Calculated properties

When a free-standing (001) film of 6 cation layers cut from polar orthorhombic (Pca21) ZrO2 (polar axis c, 1×2 cell, with 1 × (O²⁻ added on the positive face and O²⁻ taken off on the negative face) per 53 Å² cell) is calculated with r²SCAN+rVV10 (remark: not checked against measurements), the surface stress along the 5.06 Å cell edge (tensile positive) is 1.14 N/m, the τ_⊥ (surface stress normal to the 5.06 Å cell edge, tension positive) is 1.01 N/m and the absolute in-plane shear surface stress parallel to the 5.06 Å cell edge is 0.02 N/m.
When a free-standing (112) film of 8 cation layers cut from tetragonal (P42/nmc) Hf0.5Zr0.5O2 (indexed on a 3.6 × 3.6 × 5.2 Å cell, Hf and Zr in alternate planes, with 3 × (O replaced by NH) on each face per 37 Å² cell) is calculated with r²SCAN+rVV10 (remark: not checked against measurements), the surface stress along the 5.06 Å cell edge (tensile positive) is -3.39 N/m, the τ_⊥ (surface stress normal to the 5.06 Å cell edge, tension positive) is 7.65 N/m and the absolute in-plane shear surface stress parallel to the 5.06 Å cell edge is 0.03 N/m.